Computed values

[HSE06 hybrid DFT] HfV2O4 [Imma]: computed electronic band gap = 3.17 eV
[DFT-LDA] tetragonal PbS2 [No. 136]: V/N = 25.5 Å3/atom
[GFN1-xTB (tight binding)] GeSi9 [Imm2]: V/N = 22.2 Å3/atom
[DFT-LDA] rhombohedral Ba2AgP [No. 160]: elastic stiffness coefficient c13 = 22.05 GPa, elastic stiffness coefficient c33 = 47.93 GPa, elastic stiffness coefficient c44 = 20.71 GPa, Voigt-Reuss-Hill Poisson ratio ν_VRH = 0.307, aggregate compressional wave velocity V_P = 3.169 km/s, shear sound speed (polycrystalline) = 1.673 km/s
[rVV10] hexagonal ScAgO2 [No. 194], biaxial ε_∥ = -0.5%, (0001) plane: computed E_g^dir = 2.716 eV
[TASK] tetragonal LiZnAsO4 [No. 82], lattice parameters set to LiZnPO4 values: computed E_g^dir = 5.382 eV
[MACE-MPA-0 (machine-learned potential)] CsRbLu2O4 [P-6m2]: lowest Γ-point phonon frequency excluding acoustic modes (imaginary reported as negative) = 38.86 cm^-1
[DFT (PBEsol)] tetragonal Fr2CuCl5 [No. 123]: ΔE_f = -1.23 eV atom⁻¹